{"formula": "scission of W(CH3)6* into W(CH3)5* and CH3* on Si-terminated WSi2 (112) in its tetragonal form, precovered with 7.2 H atoms per nm²", "case": "1.24 nm² surface supercell", "xc": "rev-vdW-DF2", "TS W···C distance (bond cleavage) [Å]": 2.44, "magnitude of the TS imaginary frequency with the slab atoms held fixed [cm^-1]": 383, "transition-state net Bader charge of the adsorbate [e]": -0.02, "ΔZPE‡ (forward) [eV]": -0.02}